First-principles data

(101)-oriented alpha-cristobalite SiO₂ with 4.9 Q3 Si-OH surface sites per nm², band of the O-H stretch of OH bonded to Si (one mode per cell) at the reacting site after the step O-HfBr3* + NH3 → O-HfBr2(NH2)* + HBr (earlier: HfBr4 binds at O-H and loses Br as HBr), cell area 1.6 nm²
functional: DFT (PBEsol)
remark: another conformer than in r2SCAN+rVV10; the product may have lower forms
bond length averaged over the stretching bonds: 0.976 Å